Formula	Space group	Case	Theory	Remark	Result
α-cristobalite SiO2(101) with 4.9 single silanols per nm²	-	S atom (in C2H6OSSb; bonded to H and Sb) of the adsorbed product of the step O-Sb(OEt)2* + H2S → O-Sb(OEt)(SH)* + EtOH (earlier: Sb(OEt)3 binds at O-H and loses OEt as EtOH), coverage 0.61 per nm²	r²SCAN on r²SCAN+rVV10 geometries	the product may have lower forms; less sure, as electrons probably drifted into a level that the hole pulls down	Bader charge of S (with the core hole, counting its charge) -0.22 e; adsorbate's gain of Bader electrons with the core hole (which overstates the charge transfer) 0.13
ZrO2(-111) (monoclinic, clean surface)	-	S atom (in C4H9S; bonded to C, and to Zr of the surface; accepting an H bond from O) of reacted BuSH (split into C4H9S (on Zr) and H (on O)), surface coverage 0.75 nm⁻²	r²SCAN on r²SCAN+rVV10 geometries	other products may be lower	Bader charge of S (ground state) -0.64 e; Bader charge of S (with the core hole, counting its charge) -0.37 e; adsorbate's gain of Bader electrons with the core hole (which overstates the charge transfer) 0.31
(2×2)-O/Ru(0001) (0.25 ML, hcp hollow)	-	S atom (bonded to O and 2 Cl) of intact adsorbed SOCl2, surface coverage 0.99 nm⁻²	r²SCAN on r²SCAN+rVV10 geometries	at best metastable, as a reacted form is lower	Bader charge of S (ground state) 1.56 e; Bader charge of S (with the core hole, counting its charge) 1.05 e; adsorbate's gain of Bader electrons with the core hole (which overstates the charge transfer) 1.05
monoclinic HfO2	P21/c	S on O's site next to S on O's site, charge +2, on the O site with 3 Hf at 2.04 to 2.14 Å, atom: S with 1 S at 2.07 Å, 4 Hf at 2.42 to 3.21 Å and 2 O at 2.63 to 2.67 Å, part of the defect	r2SCAN meta-GGA	-	Bader charge of S (ground state) -0.54 e